Calculated properties

With r2SCAN+rVV10, we obtain for ZnCN3H6I3 (P1) a number of electrons in occupied 3d states per Zn atom of 10, a zinc 3d band centre (filled states only, valence band top at zero) of -6.30 eV, a number of electrons in occupied 2p states per C atom of 1.8, a carbon 2p band centre (filled states only, valence band top at zero) of -7.41 eV, a number of electrons in occupied 2p states per N atom of 4.2 and a nitrogen 2p band centre (filled states only, valence band top at zero) of -6.26 eV.

With r2SCAN+rVV10, we obtain for Pu2OBr8 (Immm) a number of electrons in occupied 4p states per Br atom of 5.1 and a bromine 4p band centre (filled states only, valence band top at zero) of -1.39 eV.

With DFT-r2SCAN, we obtain for NdPtGe2 (Immm) a number of electrons in occupied 5d states per Nd atom of 2.2, an occupied Nd 5d band center relative to the Fermi level of -2.90 eV, a number of electrons in occupied 5d states per Pt atom of 8.9, an occupied Pt 5d band center relative to the Fermi level of -4.16 eV, a number of electrons in occupied 4s states per Ge atom of 1.4 and an occupied Ge 4s band center relative to the Fermi level of -9.00 eV.

With DFT-r2SCAN, we obtain for Hf2Si (P63/mmc) a number of electrons in occupied 5d states per Hf atom of 3.2, an occupied Hf 5d band center relative to the Fermi level of -2.21 eV, a number of electrons in occupied 3p states per Si atom of 2.9 and an occupied Si 3p band center relative to the Fermi level of -3.47 eV.

With r2SCAN+rVV10, we obtain for Ag2PuI6 (R3) a number of electrons in occupied 4d states per Ag atom of 9.9, a silver 4d band centre (filled states only, valence band top at zero) of -3.09 eV, a number of electrons in occupied 6d states per Pu atom of 2.4, a number of electrons in occupied 5f states per Pu atom of 5.1, a plutonium 5f band centre (filled states only, valence band top at zero) of -1.64 eV and a number of electrons in occupied 5p states per I atom of 5.2.

With r2SCAN+rVV10, we obtain for KLiHgBr4 (P2_1/m) a number of electrons in occupied 3p states per K atom of 6.0, a potassium 3p band centre (filled states only, valence band top at zero) of -12.27 eV, a number of electrons in occupied 5d states per Hg atom of 10, a mercury 5d band centre (filled states only, valence band top at zero) of -5.63 eV, a number of electrons in occupied 4p states per Br atom of 5.6 and a bromine 4p band centre (filled states only, valence band top at zero) of -1.34 eV.

Calculations on C16H16CdO10S (C2) with r2SCAN+rVV10 yield a number of electrons in occupied 4d states per Cd atom of 10, a cadmium 4d band centre (filled states only, valence band top at zero) of -7.07 eV, a number of electrons in occupied 1s states per H atom of 0.6, a hydrogen 1s band centre (filled states only, valence band top at zero) of -6.13 eV, a number of electrons in occupied 2p states per C atom of 2.7 and a carbon 2p band centre (filled states only, valence band top at zero) of -5.06 eV.

With r2SCAN+U, we obtain for Tl-1212 TlBa2PrCu2O7 a number of electrons in occupied 6s states per Tl atom of 1.0, a thallium 6s band centre (filled states only, valence band top at zero) of -5.05 eV, a number of electrons in occupied 6p states per Tl atom of 0.8, a thallium 6p band centre (filled states only, valence band top at zero) of -2.09 eV, a number of electrons in occupied 5p states per Ba atom of 5.9 and a barium 5p band centre (filled states only, valence band top at zero) of -10.56 eV.

With DFT-r2SCAN, we obtain for Ba2(BO3)Cl (P-3m1) a number of electrons in occupied 3p states per Cl atom of 5.8 and a chlorine 3p band centre (filled states only, valence band top at zero) of -2.81 eV.

With DFT-r2SCAN, we obtain for YFeSn2 (P-1) a number of electrons in occupied 4d states per Y atom of 2.1, an occupied Y 4d band center relative to the Fermi level of -2.20 eV, a number of electrons in occupied 3d states per Fe atom of 6.8, an occupied Fe 3d band center relative to the Fermi level of -2.34 eV, a number of electrons in occupied 5s states per Sn atom of 1.4 and an occupied Sn 5s band center relative to the Fermi level of -7.69 eV.

Calculations on C4H8AgN3S (P2_1/m) with r2SCAN+rVV10 yield a number of electrons in occupied 4d states per Ag atom of 9.8, a silver 4d band centre (filled states only, valence band top at zero) of -2.51 eV, a number of electrons in occupied 2p states per C atom of 2.7, a carbon 2p band centre (filled states only, valence band top at zero) of -5.15 eV, a number of electrons in occupied 2p states per N atom of 3.5 and a nitrogen 2p band centre (filled states only, valence band top at zero) of -4.82 eV.

Calculations on CaW3O9 (P21/m) with r2SCAN+U yield a number of electrons in occupied 5d states per W atom of 3.2, an occupied W 5d band center relative to the Fermi level of -6.45 eV, a number of electrons in occupied 2p states per O atom of 4.9 and an occupied O 2p band center relative to the Fermi level of -5.54 eV.

Calculations on Ba2CdO2Br2 (C2/m) with r2SCAN+rVV10 yield a number of electrons in occupied 4p states per Br atom of 5.8 and a bromine 4p band centre (filled states only, valence band top at zero) of -1.81 eV.

Calculations on MgSnTeO6 (P-31c) with DFT-r2SCAN yield a number of electrons in occupied 5s states per Sn atom of 0.6, a tin 5s band centre (filled states only, valence band top at zero) of -6.84 eV, a number of electrons in occupied 5p states per Sn atom of 0.9, a tin 5p band centre (filled states only, valence band top at zero) of -4.36 eV, a number of electrons in occupied 5s states per Te atom of 0.7 and a tellurium 5s band centre (filled states only, valence band top at zero) of -9.54 eV.

With DFT-r2SCAN, we obtain for CaNiRhAs2 (I-4m2) a number of electrons in occupied 4p states per As atom of 3.8 and an occupied As 4p band center relative to the Fermi level of -4.53 eV.

Calculations on MgRhPt3 (Cmcm) with DFT-r2SCAN yield a number of electrons in occupied 4d states per Rh atom of 8.4, an occupied Rh 4d band center relative to the Fermi level of -2.47 eV, a number of electrons in occupied 5d states per Pt atom of 9.0 and an occupied Pt 5d band center relative to the Fermi level of -3.43 eV.

With DFT-r2SCAN, we obtain for Sc3HfTi2N6 (C2/m) a number of electrons in occupied 3d states per Sc atom of 1.5, an occupied Sc 3d band center relative to the Fermi level of -4.18 eV, a number of electrons in occupied 5d states per Hf atom of 2.2, an occupied Hf 5d band center relative to the Fermi level of -4.92 eV, a number of electrons in occupied 3d states per Ti atom of 2.4 and an occupied Ti 3d band center relative to the Fermi level of -3.82 eV.

Calculations on BaCaCdSb2 (Cmc2_1) with r2SCAN+rVV10 yield a number of electrons in occupied 5p states per Ba atom of 6.0, a barium 5p band centre (filled states only, valence band top at zero) of -13.84 eV, a number of electrons in occupied 4d states per Cd atom of 10, a cadmium 4d band centre (filled states only, valence band top at zero) of -9.07 eV, a number of electrons in occupied 5s states per Sb atom of 1.8 and an antimony 5s band centre (filled states only, valence band top at zero) of -8.90 eV.

Calculations on C14H8N2O6U (P-1) with r2SCAN+rVV10 yield a number of electrons in occupied 2p states per N atom of 3.2, a nitrogen 2p band centre (filled states only, valence band top at zero) of -4.18 eV, a number of electrons in occupied 1s states per H atom of 0.7, a hydrogen 1s band centre (filled states only, valence band top at zero) of -5.85 eV, a number of electrons in occupied 6d states per U atom of 1.7 and a uranium 6d band centre (filled states only, valence band top at zero) of -4.61 eV.

With DFT-r2SCAN, we obtain for AgPdGaF6 (P4_2nm) a number of electrons in occupied 4d states per Ag atom of 9.9, a silver 4d band centre (filled states only, valence band top at zero) of -0.79 eV, a number of electrons in occupied 4d states per Pd atom of 8.3, a palladium 4d band centre (filled states only, valence band top at zero) of -2.49 eV, a number of electrons in occupied 4s states per Ga atom of 0.4 and a gallium 4s band centre (filled states only, valence band top at zero) of -7.91 eV.

With DFT-r2SCAN, we obtain for Sc2IrGa6 (Cmmm) a number of electrons in occupied 4p states per Ga atom of 2.2 and an occupied Ga 4p band center relative to the Fermi level of -3.77 eV.

With DFT-r2SCAN, we obtain for LaZrIn2 (P4/mmm) a number of electrons in occupied 5d states per La atom of 2.3, an occupied La 5d band center relative to the Fermi level of -1.78 eV, a number of electrons in occupied 4f states per La atom of 0.2, an occupied La 4f band center relative to the Fermi level of -0.93 eV, a number of electrons in occupied 4d states per Zr atom of 3.1 and an occupied Zr 4d band center relative to the Fermi level of -1.48 eV.

With r2SCAN+rVV10, we obtain for PdIrTe4 (P2/m) a number of electrons in occupied 5p states per Te atom of 4.1 and an occupied Te 5p band center relative to the Fermi level of -3.41 eV.

Calculations on SrCa6O(PO4)4 (R-3m) with DFT-r2SCAN yield a number of electrons in occupied 3p states per P atom of 1.0, a phosphorus 3p band centre (filled states only, valence band top at zero) of -5.68 eV, a number of electrons in occupied 2p states per O atom of 5.2 and an oxygen 2p band centre (filled states only, valence band top at zero) of -3.24 eV.

With DFT-r2SCAN, we obtain for ScMgRh4 (F-43m) a number of electrons in occupied 3d states per Sc atom of 1.7, an occupied Sc 3d band center relative to the Fermi level of -2.22 eV, a number of electrons in occupied 4d states per Rh atom of 8.4 and an occupied Rh 4d band center relative to the Fermi level of -2.68 eV.

Calculations on Ba3SiSe5 (Pnma) with r2SCAN+rVV10 yield a number of electrons in occupied 5p states per Ba atom of 6.0, a barium 5p band centre (filled states only, valence band top at zero) of -12.55 eV, a number of electrons in occupied 3p states per Si atom of 2.4, a number of electrons in occupied 4p states per Se atom of 5.1 and a selenium 4p band centre (filled states only, valence band top at zero) of -1.88 eV.

With DFT-r2SCAN, we obtain for SrAg4In6 (P-6m2) a number of electrons in occupied 4d states per Ag atom of 9.8, an occupied Ag 4d band center relative to the Fermi level of -5.48 eV, a number of electrons in occupied 5s states per In atom of 1.3, an occupied In 5s band center relative to the Fermi level of -5.44 eV, a number of electrons in occupied 5p states per In atom of 2.2 and an occupied In 5p band center relative to the Fermi level of -3.30 eV.

With r2SCAN+rVV10, we obtain for CsYbGaTe3 (Cmcm) a number of electrons in occupied 5p states per Cs atom of 6.0, an occupied Cs 5p band center relative to the Fermi level of -9.76 eV, a number of electrons in occupied 5d states per Yb atom of 1.7, a number of electrons in occupied 4f states per Yb atom of 13.7, an occupied Yb 4f band center relative to the Fermi level of -0.40 eV and a number of electrons in occupied 4s states per Ga atom of 1.2.

Calculations on K2MnCl4 (P21/c) with r2SCAN+U+rVV10 yield a number of electrons in occupied 3p states per K atom of 6.0, a potassium 3p band centre (filled states only, valence band top at zero) of -11.77 eV, a number of electrons in occupied 3d states per Mn atom of 5.2, a manganese 3d band centre (filled states only, valence band top at zero) of -2.32 eV, a number of electrons in occupied 3p states per Cl atom of 5.7 and a chlorine 3p band centre (filled states only, valence band top at zero) of -1.74 eV.

Calculations on TmHBrCl (P63mc) with r2SCAN+rVV10 yield a number of electrons in occupied 5d states per Tm atom of 1.9, a number of electrons in occupied 1s states per H atom of 1.2, a hydrogen 1s band centre (filled states only, valence band top at zero) of -2.37 eV, a number of electrons in occupied 4p states per Br atom of 5.3, a bromine 4p band centre (filled states only, valence band top at zero) of -1.98 eV and a number of electrons in occupied 3p states per Cl atom of 5.4.

With r2SCAN+rVV10, we obtain for Zn(NO3)2·2H2O (P2_1/c) a number of electrons in occupied 3d states per Zn atom of 10, a zinc 3d band centre (filled states only, valence band top at zero) of -4.04 eV, a number of electrons in occupied 2p states per N atom of 1.8, a nitrogen 2p band centre (filled states only, valence band top at zero) of -7.88 eV, a number of electrons in occupied 1s states per H atom of 0.4 and a hydrogen 1s band centre (filled states only, valence band top at zero) of -7.12 eV.

Calculations on Mg2SnS (R-3m) with DFT-r2SCAN yield a number of electrons in occupied 5s states per Sn atom of 1.8, an occupied Sn 5s band center relative to the Fermi level of -7.20 eV, a number of electrons in occupied 5p states per Sn atom of 3.4, an occupied Sn 5p band center relative to the Fermi level of -2.43 eV, a number of electrons in occupied 3p states per S atom of 5.5 and an occupied S 3p band center relative to the Fermi level of -4.76 eV.